Computed values

Crystal & Space group & Case & Theory & Remark & Heat of formation [eV atom⁻¹] \\
\hline
Cu$_3$ZnAl$_2$ & Imma, #74 & - & AM05 & doubtful: it includes the strain energy of another functional's geometry & -0.2 \\
BaCu & Pnma, #62 & - & r2SCAN & doubtful: it includes the strain energy of another functional's geometry & 0.0 \\
Pt$_8$Li & I4/mmm, #139 & - & r2SCAN+SOC & - & -0.2 \\
Al$_5$PAs$_3$Sb & C222, #21 & C2 order with 40% unlike pairs & PBEsol & - & -0.4 \\
TiIrRhIn & I-4m2, #119 & - & r2SCAN & - & -0.7 \\
Pd$_3$Se$_2$ & R32, #155 & - & PBEsol & - & -0.3 \\
Mg$_4$MnPd$_5$ & P4/mmm, #123 & - & MS-B86bl & not the ground state; doubtful: it includes the strain energy of another functional's geometry & -0.7 \\
Cs$_3$Na$_3$Bi$_2$ & P3m1, #156 & - & HSE06 & - & -0.4 \\